{"formula": "Zr2Ti2PbGa", "sg": "I4mm", "xc": "GGA-PBEsol", "density of states within about 0.2 eV of the Fermi level [states/eV per atom]": 1.143, "spin polarisation near the Fermi level [%]": -3.09, "shear modulus (Hill average) [GPa]": 50.11, "Young's modulus (Hill average) [GPa]": 130.4, "elastic constant C11 [GPa]": 134.2, "elastic constant C12 [GPa]": 84.48}
{"formula": "Ru₂CaGeP", "sg": "I4mm", "xc": "HISS+SOC", "density of states within about 0.2 eV of the Fermi level [states/eV per atom]": 0.330}
{"formula": "HfSi", "sg": "Fm3̄m", "xc": "r2SCAN+SOC", "density of states within about 0.2 eV of the Fermi level [states/eV per atom]": 0.204, "mean Fermi velocity [10⁵ m/s]": 4.139, "Drude plasma energy (mean over directions) [eV]": 1.976, "resistivity times mean free path, ρλ (mean over directions) [10⁻¹⁶ Ω m²]": 56.12}
{"formula": "YbRu2Si2", "sg": "I4/mmm", "xc": "r2SCAN+rVV10", "remark": "doubtful: the average over energy may be far from the value at the Fermi level itself, and can even change the other way", "density of states within about 0.2 eV of the Fermi level [states/eV per atom]": 2.233}
{"formula": "GaVZr", "sg": "I4/mmm", "xc": "r²SCAN", "density of states within about 0.2 eV of the Fermi level [states/eV per atom]": 0.915}
{"formula": "Zn5Cu3", "sg": "P4/mmm", "xc": "r²SCAN", "density of states within about 0.2 eV of the Fermi level [states/eV per atom]": 0.216}
{"formula": "PbMgCa", "sg": "P4/nmm", "case": "at 2 gigapascals", "xc": "DFT-LDA", "density of states within about 0.2 eV of the Fermi level [states/eV per atom]": 0.183}
{"formula": "Pt2Cu", "sg": "I4/mmm", "xc": "MS2", "density of states within about 0.2 eV of the Fermi level [states/eV per atom]": 1.200, "mean Fermi velocity [10⁵ m/s]": 3.593}
{"formula": "Mn₃LiS₄F₂", "sg": "P3̄m1", "xc": "MS-B86bl", "density of states within about 0.2 eV of the Fermi level [states/eV per atom]": 0.298, "spin polarisation near the Fermi level [%]": 73.03, "largest spin moment on one atom [μB]": 4.293}
{"formula": "CaLaAuZn", "sg": "F-43m", "xc": "vdW-DF-cx", "density of states within about 0.2 eV of the Fermi level [states/eV per atom]": 0.692, "mean Fermi velocity [10⁵ m/s]": 4.211, "shear modulus (Hill average) [GPa]": 25.26, "Young's modulus (Hill average) [GPa]": 66.25, "elastic constant C11 [GPa]": 86.04, "elastic constant C12 [GPa]": 44.84}
{"formula": "Zr₂Ta₄C₃", "sg": "P31m", "xc": "HSE", "density of states within about 0.2 eV of the Fermi level [states/eV per atom]": 0.577}
{"formula": "Hf2Pd3Ag", "sg": "P4mm", "xc": "HSE", "density of states within about 0.2 eV of the Fermi level [states/eV per atom]": 0.286}